Computed values

We ran r²SCAN on O on P's site next to O on P's site in zinc-blende InP (F-43m) (charge 0) (remark: such values missed their lab check, which had only other elements; one k-point can split like atoms by about 0.3 eV) and found that its mean initial-state P 2p binding energy shift of 2 atoms at 6.3 Å from the defect centre, relative to the pristine crystal is -0.03 eV.